crystal	space group	system	functional	remark	result
Ti_Mo–V_Se complex in free-standing monolayer 2H-MoSe₂	-	-	HSE06	such sites, shapes and spins missed their lab check	Bader net charge on titanium in charge state -1 1.57 e; net spin polarization N_↑ − N_↓ in the -2 charge state 0.0 μ_B; distance from Ti to the nearest Se atom, charge state q = -2 2.50 angstrom; Bader net charge on titanium in charge state -2 1.55 e
InGaZnO₄ quenched into the amorphous state at 270 K ps⁻¹	-	O atom (neighbours Zn at 1.91 Å (which has 5 O), Zn at 2.03 Å (3 O), In at 2.09 Å (5 O), Zn at 2.36 Å (5 O); 2.6 Å from the defect) at interstitial H (charge -1; as H on metal; nearest metals Zn at 1.6 Å, In at 1.8 Å, Zn at 3.0 Å, Ga at 3.2 Å and In at 3.3 Å)	r²SCAN	such values missed their lab check; a learned potential made the glass; usually not the lowest form at this charge; includes a lasting rearrangement of the glass	¹⁷O quadrupole coupling C_Q (eQV_zz/h) 3.84 MHz; EFG asymmetry parameter η 0.51
Si–C bond-breaking reaction of Si(OH)₃-CH(SiH₃)₂ (a cluster modeling SiC or SiCO) with OH⁻ in water	-	associative attack at 1 molar etchant, with 3 more water molecules included explicitly	LC-ωPBE-D3(BJ)/SMD//B3LYP-D4	this method missed its lab check; the change with temperature is unreliable	log10 of the Eyring rate constant per bond (s⁻¹) at 80 °C and 1 M etchant -0.7
gas-phase dissociation ZnEt(OSiMe3)⁺ → ZnEt⁺ + OSiMe3	-	-	ωB97M-V//ωB97X-D3(BJ)	not checked against measurements	dissociation energy (T = 0 K) 2.81 eV
α-cristobalite SiO2(101) with 4.9 single silanols per nm²	-	ordered monolayer of the silanetriol C11H24O3Si (O-H* + R-Si(OH)3 → O-Si(OH)2R* + H2O, R = undec-10-enyl)	optB88-vdW on rev-vdW-DF2 geometries	not checked against measurements; the silanes aren't cross-linked; a small difference, which magnifies errors	energy change per molecule added on taking the packing density from 2.45 to 4.90 per nm² (negative if energy is released) -1.9 eV
CH3CH(CH3)CH3 adsorbed on Al/Ir-terminated IrAl(110)	-	-	RPBE//rev-vdW-DF2	the same calculation in rev-vdW-DF2 missed its lab check	adsorption energy E_ads (negative = bound) 0.25 eV; E_form using CH₄ gas and H₂ gas as references 2.61 eV
rearranged form of amorphous Si3N4 with F and NH, after replacing 1.7 N per nm² by 3 F each	-	reaction N(surface) + 3/2 F2(g) → 3 F(surface) + 1/2 N2(g), 1.16 nm² surface cell	RPBE//r2SCAN+rVV10	not checked against measurements; a rebuilt layer, which a real surface needn't reach; its edge-sharing tetrahedra may be unusually reactive; one patch of a glass that a learned potential made	cumulative average reaction energy up to this coverage, starting from zero -11.02 eV
aqueous [MoF6]³⁻	-	octahedral, quartet	ωB97M-V/SMD//B3LYP-D4 with 12 explicit outer waters	-	total intrinsic atomic orbital (IAO) charge on the outer waters -0.69 e
bare GaN(10-10)	-	reaction MoO2Cl2 → MoO2Cl* + Cl* (dissociative adsorption), 0.99 nm² cell	r2SCAN+rVV10	the saddle covers only a later part of the step; the saddle may be that of another motion	ΔZPE of the activation barrier, relative to the path's initial state -0.01 eV; zero-point vibrational contribution to the energy of the activated complex, relative to the separated reactants 0.02 eV
2H-WSe₂	-	V_W–Hᵢ complex, 2H, expt. lattice, -1 charge state	r²SCAN	the ground state's spin is unsure	Bader charge of one Se atom 4.6 Å from the defect center -0.54 e; Bader charge of one W atom 4.8 Å from the defect center 1.06 e; Bader charge of one W atom 5.7 Å from the defect center 1.06 e
the reaction CH2C(C)N* → CH2CC* + N* on Si-terminated hexagonal MoSi2(10-11)	-	-	rev-vdW-DF2	not checked against measurements	surface reaction energy ΔE, each adsorbate in its own cell 0.79 eV
the gas-phase dissociative ionization e⁻ + CHF2OCH3 → CH3OCF2 + H⁺ + 2 e⁻	-	parent molecule: difluoromethyl methyl ether	PBE0-D3(BJ)//ωB97X-D3(BJ)	-	thermochemical reaction threshold ΔE(0 K) 17.83 eV
Al₃Sc	Pm3̄m, no. 221	free-standing (111) nanofilm (thickness 0.47 nm), 2 ML, T = 300 K, I ∥ [12̄1]	RPBE on rescaled r2SCAN geometries	not checked against measurements	ballistic conductance per unit width 5.57 G₀/nm; ballistic electrical conductance divided by cross-section area 0.904 ×10¹⁵ S/m²; ballistic conductance per unit area normalised by its bulk value 1.63; (σ/τ)/(σ/τ)_bulk at equal constant τ 0.826
isolated neutral H–C diatomic system	-	spin-polarized (unrestricted), lowest state found	scalar-relativistic MP2	unlike r2SCAN's	Nα − Nβ at R = 0.6 Å 1; Nα − Nβ at R = 0.7 Å 1; Nα − Nβ at R = 0.8 Å 1
gaseous BMe2⁺	-	singlet, cation of: dimethylboron	ωB97X-D3(BJ)	-	Hirshfeld atomic charge of B 0.52 e; net Hirshfeld charge of each methyl (CH3) ligand 0.24 e
a-HfO₂ with a surface OH coverage of 6.7 per nm²	-	reaction Hf(NO3)4 → Hf(NO3)3* + NO3*, 1.19 nm² supercell	HSE06-D3(BJ)//r2SCAN+rVV10	r2SCAN+rVV10 missed its lab check on barriers; a higher saddle may lie on the way; a lower, reacted state exists; one patch of a glass that a learned potential made	activation energy from the adsorbed state 0.18 eV